Calculated properties

[DFT (PBEsol)] H-terminated Si(110) (apart from the reaction site), band of the wag of SiH2 bonded to Ge and Si (one mode per cell) at the reacting site after the step Si2H6(g) → Si2H5* + H* (at two bonded surface atoms (bare Ge and bare Ge)), computational cell 1.3 nm² in area (remark: the product may have lower forms): harmonic wavenumber = 673 cm-1
[r2SCAN+rVV10] OH-terminated α-cristobalite SiO₂(101) with 4.9 single Si-OH groups per nm², band of the bend of OH bonded to Si (the higher in wavenumber of 2 such; one mode per cell) at the reacting site after the step O-HfCl3* + N2H4 → O-HfCl2(NHNH2)* + HCl (earlier: HfCl4 binds at O-H and loses Cl as HCl), computational cell 1.6 nm² in area (remark: such values missed their lab check in r2SCAN+rVV10; the product may have lower forms): harmonic wavenumber = 1090 cm-1, harmonic wavenumber with D in place of H = 816 cm-1
[r2SCAN+rVV10] OH-covered monoclinic HfO₂(1̄11) (2.3 terminal OH nm⁻², 2.3 bridging OH nm⁻²), band of the bend of OH bonded to two Hf (the highest in wavenumber of 5 such; one mode per cell) at the reacting site before the step O-H* + O-HfCl3* → (O)2HfCl2* + HCl (earlier: HfCl4 binds at O-H and loses Cl as HCl), computational cell 1.3 nm² in area (remark: such values missed their lab check in r2SCAN+rVV10): harmonic wavenumber = 1093 cm-1, harmonic wavenumber with D in place of H = 791 cm-1
[r2SCAN+rVV10] β-Si3N4(0001) with 6.0 NH2 and 6.0 NH per nm², band of the scissor of NH2 bonded to Hf and Si (one mode per cell) at the reacting site after the step N-H* + Hf(NEtMe)4 → N-Hf(NEtMe)3* + HNEtMe, 1.5 nm² cell (remark: such values missed their lab check in r2SCAN+rVV10; the product may have lower forms): harmonic wavenumber = 1573 cm-1, harmonic wavenumber with D in place of H = 1167 cm-1
[PBEsol at r2SCAN's lattice] wurtzite GaN (P63mc), B on Ga's site next to F on N's site, charge 0, C3v symmetry, local vibrational mode: the 3rd highest of 5 (remark: may lie within the host's longitudinal optical band): harmonic wavenumber = 762 cm-1